Simulation summary

r²SCAN run on Ti₂VSi₂ (P4/mbm, tetragonal), +1% strain applied along the [110] axis finished: mean lateral strain ε_lat = -0.275 %
r²SCAN+D3(BJ) run on ZrSHCl (R3m, rhombohedral), +1.2% strain applied along the [11̄00] axis finished: mean lateral strain ε_lat = -0.239 %
r²SCAN run on GeSi₂ (P3m1, trigonal), +1.2% strain applied along the [0001] axis finished: mean lateral strain ε_lat = -0.178 %
r²SCAN run on Ta₄CoSi (I422, tetragonal), -0.8% strain applied along the [110] axis finished: mean lateral strain ε_lat = 0.227 %
r²SCAN run on Ta₂W₄Mo (R3̄m, rhombohedral), -0.8% strain applied along the [0001] axis finished: mean lateral strain ε_lat = 0.268 %
HSE06 run on LiSr₂AgO₄ (P4/mmm, tetragonal), +3% strain applied along the [001] axis finished: mean lateral strain ε_lat = -0.286 %
r²SCAN+D3(BJ) run on 1T-TiS₂, +2% strain applied along the [112̄0] axis finished: mean lateral strain ε_lat = -0.380 %
r²SCAN run on LuCo₂Ge₂ (I4/mmm, tetragonal), -1.5% strain applied along the [001] axis finished: mean lateral strain ε_lat = 0.490 %
r²SCAN+D3(BJ) run on Hf₂TaSe₄Te₂ (P3m1, trigonal), +1% strain applied along the [11̄00] axis finished: mean lateral strain ε_lat = -0.200 %
r²SCAN run on BaMg₅P₄ (P3̄m1, trigonal), +0.75% strain applied along the [11̄00] axis finished: mean lateral strain ε_lat = -0.229 %
r²SCAN run on In₅Ga₂Sb₃As₄ (R3m, rhombohedral), -3.6% strain applied along the [0001] axis finished: mean lateral strain ε_lat = 0.902 %
HSE06 run on KB₃S₅ (P1, triclinic), -2.4% strain applied along the [010] axis finished: mean lateral strain ε_lat = 0.414 %
r²SCAN run on YAlN2 (P3m1), +1.5% uniaxial strain along [1-100] finished: mean lateral strain ε_lat = -0.469 %
r²SCAN run on SrCu2O2 (I41/amd), -2% uniaxial strain along [001] finished: mean lateral strain ε_lat = 1.075 %
r²SCAN run on NiAs-type AlAs (P63/mmc), -1% uniaxial strain along [0001] finished: mean lateral strain ε_lat = 0.241 %
PBEsol run on GaAl₂P₃ (P3m1, trigonal), +1% strain applied along the [0001] axis finished: mean lateral strain ε_lat = -0.204 %
r²SCAN run on TaTe4 (P4/mcc), -0.8% uniaxial strain along [001] finished: mean lateral strain ε_lat = 0.079 %
r²SCAN+rVV10 run on Ge₂As₂Te₅ (P3̄m1, trigonal), -1.5% strain applied along the [112̄0] axis finished: mean lateral strain ε_lat = 0.449 %
r²SCAN run on InGaAlAs₃ (P3m1, trigonal), -1.5% strain applied along the [0001] axis finished: mean lateral strain ε_lat = 0.328 %
HSE06 run on Al₄SiC₄ (P6₃mc, hexagonal), +2% strain applied along the [11̄00] axis finished: mean lateral strain ε_lat = -0.391 %
r²SCAN run on BaNi₃ (R3̄m, rhombohedral), -1% strain applied along the [0001] axis finished: mean lateral strain ε_lat = 0.088 %
HSE06 run on MgSO₄ (I4̄, tetragonal), +1% strain applied along the [001] axis finished: mean lateral strain ε_lat = -0.103 %
r²SCAN run on wurtzite ZnO (P63mc), +0.5% uniaxial strain along [1-100] finished: mean lateral strain ε_lat = -0.185 %
r²SCAN run on InAl₂N₃ (P3m1, trigonal), -1% strain applied along the [0001] axis finished: mean lateral strain ε_lat = 0.211 %
PBEsol run on Ti₂Pt₂NiCuAl₂ (P4̄m2, tetragonal), -1% strain applied along the [001] axis finished: mean lateral strain ε_lat = 0.474 %
r²SCAN+rVV10 run on SnSb₂Te₄ (R3̄m, rhombohedral), -1% strain applied along the [11̄00] axis finished: mean lateral strain ε_lat = 0.356 %
HSE06 run on Ba2ScO3F (P4/nmm), -1.6% uniaxial strain along [001] finished: mean lateral strain ε_lat = 0.435 %
r²SCAN run on tetragonal Pt₂Si, +1% strain applied along the [001] axis finished: mean lateral strain ε_lat = -0.294 %
r²SCAN+D3(BJ) run on 2Ha-TaSe₂, -1.6% strain applied along the [11̄00] axis finished: mean lateral strain ε_lat = 0.357 %
HSE06 run on stannite-type CuZn₂InS₄, +0.8% strain applied along the [110] axis finished: mean lateral strain ε_lat = -0.241 %
HSE06 run on ordered Mg₀.₅Zn₀.₅S (I4̄2d, tetragonal), +1% strain applied along the [110] axis finished: mean lateral strain ε_lat = -0.329 %
r²SCAN run on Hf3Zn2In (P4/mmm), +0.5% uniaxial strain along [001] finished: mean lateral strain ε_lat = -0.191 %